Calculated properties

| Crystal | Symmetry | Functional | Heat of formation [eV/atom] |
|---|---|---|---|
| SrPdCuSi2 | I-4m2, No. 119 | r2SCAN meta-GGA | -0.56 |
| VP2O6 | C2/c, No. 15 | r2SCAN+U | -2.44 |
| Ba3Sr2Mg2 | R-3m, No. 166 | r2SCAN meta-GGA | 0.01 |
| Ca2RhIr2 | Immm, No. 71 | r2SCAN meta-GGA | -0.44 |